r2SCAN+rVV10 gives the etch step (*O)3SiCl + HF(g) + H2O(g) → (*O)3SiF + HCl(g) + H2O(g) (HF replacing Cl, with H2O as the proton's relay) on (101)-oriented α-cristobalite SiO2 with 4.9 single surface silanol groups per square nanometer (lateral cell size: 1.63 nm²) a length of the newly formed Si–F bond in the product of 1.57 angstrom.